First-principles data

crystal; theory; breaking Al-I bond distance at the TS [Å]; ν‡ (magnitude of the imaginary frequency, fixed slab) [1/cm]; Bader charge on the adsorbate in the transition state (net) [e]; ΔZPE‡ (forward) [eV]
AlF2I_ads → AlF2_ads + I_ads on aluminum-terminated NiAl(100); rev-vdW-DF2; 3.41; 75; -1.49; -0.01